Computed values

CoPtCu (P3m1) / rSCAN / density of states within about 0.4 eV of the Fermi level: 0.790 states/eV per atom / spin polarisation near the Fermi level: -60.19 % / largest spin moment on one atom: 2.026 μB
(10$\bar{1}$1)-oriented PtCu$_4$ surface (#166), 4.5 Å film / DFT-PBEsol / surface energy: 1.93 J/m2
(101)-oriented rutile germanium(IV) oxide surface (#136), 9.7 Å film / PBEsol+D3(BJ) / electron affinity: 5.73 eV
CdTe (P3m1), neutral Cd vacancy, 36-atom cell, Cd-rich / PET-OMat-S (machine-learned potential) / formation energy: 2.09 eV
GeSiCSn (R3m), (11-20) surface, 5.6 Å film / SevenNet-0 (machine-learned potential) / surface energy: 0.68 J/m2
WVS₄ (P-6m2) / DFT (LDA) / density of states within about 0.4 eV of the Fermi level: 0.403 states/eV per atom / largest spin moment on one atom: 0.000 μB
hafnium(IV) silicate (#216), Bi substituting for Hf, 1 in 4 / DFT-PBEsol / mean distance from the doped site to its 4 nearest neighbours: 2.115 Å / change in volume per atom: -6.308 %
zinc-blende gallium monophosphide (#216), Si substituting for P, 1 in 16 / SevenNet-l3i5+D3(BJ) (machine-learned potential) / substitution energy: 1.22 eV
Ca$_5$Si$_3$ (#69), Al substituting for Si (8-fold site), 1 in 12 / PET-OMat-S (machine-learned potential) / substitution energy: 0.85 eV
KNa$_2$Cl$_3$ (#71) / r2SCAN+D3(BJ) (remark: without LO-TO splitting) / highest zone-center phonon: 235 cm-1
NiAs-type SnCu (#194) / DFT (LDA) / lattice constant a: 4.070 Å / lattice constant c: 4.925 Å / density: 8.567 g/cm³ / mean distance to the nearest neighbour: 2.558 Å / shortest distance between two atoms: 2.462 Å [expt.: a = 4.198, c = 5.096 Å (NiAs type, 298 K)]
HfTa$_2$C$_3$ (#139), Zr substituting for Hf, 1 in 5 / DFT-PBEsol / substitution energy: 0.26 eV